First-principles data

Crystal  System  Functional  Remark  Core-level Ru 3d5/2 binding energy (from the Fermi level, calibrated to one measured line) [eV]  Core-level Ru 3d5/2 binding-energy shift (relative to the substrate's own line) [eV]  Initial-state part of the Ru 3d5/2 shift (relative to the substrate's own line) [eV]  Final-state (screening) part of the Ru 3d5/2 shift (relative to the substrate's own line) [eV]
clean Ru(0001) surface  surface Ru atom (bonded to 9 Ru, and to P of the adsorbate; 0.1 Å above the adsorbate-free surface's top heavy atom) beside intact adsorbed PH3, coverage = 0.99/nm2  r2SCAN ΔSCF on r2SCAN+rVV10 geometries  its lab check passed, but had no case like this; at best metastable, as a reacted form is lower  279.72  -0.28  -0.35  0.07